Within DFT-r2SCAN, an interstitial Ru atom in amorphous hydrogenated silicon carbonitride, a-SiCN:H, containing 21 at.% H (charge +3, mean over cells' lowest sites) (remark: this method missed its lab check; the glass is a bond-switching model; the guest binds to a flaw of the glass in some cells) is found to have a distance from Ru to its nearest atom of 1.73 Å.
amorphous AlN with one added Ru atom (charge 0, mean over cells' lowest sites) was studied in DFT-r2SCAN (remark: this method missed its lab check; a learned potential made the glass), where its distance from Ru to its nearest atom equals 1.98 Å.
Within DFT-r2SCAN, an Ru atom dissolved interstitially in amorphous SiBCN with 8% H content (charge +2, mean over cells' lowest sites) (remark: this method missed its lab check; the glass is a bond-switching model; the guest binds to a flaw of the glass in some cells) is found to have a distance from Ru to its nearest atom of 2.02 Å.
amorphous LaAlO$_{3}$ with one added Ru atom (charge 0, mean over cells' lowest sites) was studied in DFT-r2SCAN (remark: this method missed its lab check; a learned potential made the glass), where its distance from Ru to its nearest atom equals 2.10 Å.
an extra Ru atom in organosilicate glass (SiCOH) with two methyl groups to three Si (charge -1, mean over cells' lowest sites) was studied in DFT-r2SCAN (remark: this method missed its lab check; the glass is a bond-switching model), where its distance from Ru to its nearest atom equals 1.55 Å.